Calculated properties

When Sn2Sb2Se5 (space group P-3m1) is calculated with r²SCAN+rVV10, the DOS effective mass of electrons mde is 0.24 m_0, the DOS effective mass md* for holes is 0.95 m_0, the minimum CB to CB+1 separation ΔE_min around the CBM is 0.63 eV, the effective electron mass mn* in the direction of lowest mass is 0.17 m_0, the electron effective mass in the heaviest direction is 0.80 m_0 and the energy separation between the CBM and the opposite-spin conduction band edge is 0.00 eV. When Li2HgSnTe4 (space group No. 121) is calculated with r²SCAN+rVV10, the DOS effective mass of electrons mde is 0.22 m_0, the DOS effective mass md* for holes is 1.42 m_0, the minimum CB to CB+1 separation ΔE_min around the CBM is 1.26 eV, the effective electron mass mn* in the direction of lowest mass is 0.16 m_0, the electron effective mass in the heaviest direction is 0.20 m_0 and the energy separation between the CBM and the opposite-spin conduction band edge is 0.00 eV. When V2MoO8 (space group No. 35) is calculated with r²SCAN+rVV10, the DOS effective mass of electrons mde is 1.70 m_0, the DOS effective mass md* for holes is 4.71 m_0, the minimum CB to CB+1 separation ΔE_min around the CBM is 1.16 eV, the effective electron mass mn* in the direction of lowest mass is 0.54 m_0, the electron effective mass in the heaviest direction is 5.25 m_0 and the energy separation between the CBM and the opposite-spin conduction band edge is 0.00 eV. When monoclinic Lu2O3 (space group C2/m) is calculated with r2SCAN, the DOS effective mass of electrons mde is 1.02 m_0, the DOS effective mass md* for holes is 4.78 m_0, the minimum CB to CB+1 separation ΔE_min around the CBM is 0.59 eV, the effective electron mass mn* in the direction of lowest mass is 0.83 m_0, the electron effective mass in the heaviest direction is 1.57 m_0 and the energy separation between the CBM and the opposite-spin conduction band edge is 0.00 eV.